Computed values

We ran MACE-MPA-0 (machine-learned potential) on rhombohedral Sr3Bi2 (tristrontium dibismuthide) (No. 167) and found that its volume is 46.4 Å^3/atom. When NbAuAl (I4mm) is calculated with PET-MAD-S 1.6 (machine-learned potential), the volume is 16.7 Å^3/atom. When tetragonal Ba5Sr4 (No. 139) is calculated with r2SCAN+SOC, the density of electronic states g(E) within roughly 0.2 eV on either side of the Fermi level is 1.294 states/eV per atom. We ran HSE06 on the orthorhombic MnFe3Co (100) surface (No. 44) (4.8-Å-thick slab) (remark: doubtful: the cells may differ in a second way, such as a distortion that only some of them made, so their differences needn't come from the stated change) and found that its work function Φ is 3.92 eV. When hexagonal ScZnIn (No. 189) is calculated with SevenNet-l3i5 (machine-learned potential), the bulk modulus is 66 GPa. We ran r2SCAN on Cd5SSe4 (Cm) and found that its direction-averaged hole mass mh (harmonic mean) is 0.263 m_0. We ran HSE06+D3 on monoclinic Hf4S5SeTe2 (No. 6) and found that its computed E_gap is 0.47 eV. We ran LDA on the orthorhombic NiIn2 (010) surface (No. 70) (7.0-Å-thick slab) and found that its work function Φ is 4.25 eV. When the hexagonal YbZnPb (10-10) surface (No. 186) (12.2-Å-thick slab) is calculated with PBEsol, the γ_surf is 1.07 J m⁻². When a film, in (010) orientation, of Co2Pt2NiAl (~7 Å thick, indexed on the ordered crystal's axes, outermost Al replaced by Cu) is calculated with r2SCAN, the computed E_gap is 0.00 eV. We ran r2SCAN on the (111) surface of Rb2PdF6 (Fm-3m) (19.8 Å film) and found that its conduction band minimum below the vacuum level is 4.62 eV. When the (100) surface of Pb2CdS3 (Imm2) (4.2 Å film) is calculated with HISS, the computed smallest direct gap is 2.881 eV. We ran r2SCAN+D3(BJ)-ATM on vanadium on the titanium site (site 1 of 2) in tetragonal TiAl3 (titanium trialuminide) (No. 139) (25% V doping) and found that its density of electronic states g(E) within roughly 0.4 eV on either side of the Fermi level is 0.374 states/eV per atom. We ran PBEsol on the (110) surface of Au2Al (Fm-3m) (8.5 Å film) and found that its γ_surf is 1.01 J m⁻². When hexagonal CeBr3 (cerium(III) bromide) (No. 176) is calculated with r2SCAN (remark: doubtful: the cell isn't fully relaxed), the largest local spin magnetic moment μ_spin is 1.007 Bohr magnetons. When the rhombohedral Nb3V3Pt2 (10-10) surface (No. 155) (6.1-Å-thick slab) is calculated with MACE-MPA-0 (machine-learned potential), the γ_surf is 2.30 J m⁻². When N_O (next to 3 Ga) in monoclinic ScInGa2O6 (No. 8) (on 1 of 18 sublattice sites) is calculated with r2SCAN, the net μ_spin per cell is 1 Bohr magnetons and the largest local spin magnetic moment μ_spin is 0.735 Bohr magnetons. When V_N^0 (next to 2 Hf and 4 Ti) in monoclinic HfTi4MoN6 (No. 12) (36-atom simulation cell, with respect to the elemental phases) is calculated with PBEsol, the E_f is 2.92 eV. We ran r2SCAN on monoclinic PtCu5 (No. 12) and found that its volume is 12.2 Å^3/atom. When rhombohedral Mg2ZrTiO6 (No. 146) is calculated with SevenNet-0+D3(BJ) (machine-learned potential), the volume is 11.0 Å^3/atom. We ran AM05 on the tetragonal HfTi4N5 (110) surface (No. 139) (4.3-Å-thick slab) and found that its work function Φ is 2.08 eV. We ran r2SCAN on the (110) surface of MgMnAu2 (Fm-3m) (9.0 Å film) and found that its magnetic moment per atom is 1.13 Bohr magnetons per atom. We ran r2SCAN+rVV10 on orthorhombic Mn3Ru2CoAs3 (No. 38) and found that its magnetic moment per atom is 1.28 Bohr magnetons per atom. We ran rVV10 on orthorhombic TaMo2ReSe8 (No. 25) and found that its density of electronic states g(E) within roughly 0.4 eV on either side of the Fermi level is 0.469 states/eV per atom, its DOS spin polarization near EF is 2.35 % and its largest local spin magnetic moment μ_spin is 0.138 Bohr magnetons.